Calculated properties

Compound & System & Theory & Remark & Result \\
\hline
otherwise H-covered Si(110) & band of the symmetric Si-H stretch of SiH2 bonded to C and Si (one mode per cell) at the reacting site before the step SiH2CH3* → SiH* + CH4(g) (at two bonded surface atoms (Si-SiH2CH3 and Si-H)), 1.3 nm² cell & r2SCAN+rVV10 & not checked against measurements; this method's intensities are noisy on Si and Ge, and weak ones by twofold or more & infrared intensity (per cell, field normal to the surface) 6.1 km/mol \\
the reaction CHCNC* → CHC* + CN* on Ru(10-15) & - & RPBE//rev-vdW-DF2 & not checked against measurements & reaction energy (each species adsorbed separately) -1.85 eV \\